crystal	space group	system	experiment	method	remark	result
orthorhombic Rh4La3CaO14	Pmma	-	-	r2SCAN meta-GGA	the magnetic order is undecided	total magnetic moment per atom 0.00 μB per atom
tetragonal ZrSi2	P42/nmc	(112) slab	ZrSi2 (Cmcm): work function = 3.8 eV (298 K)	r2SCAN meta-GGA	-	work function φ 3.98 eV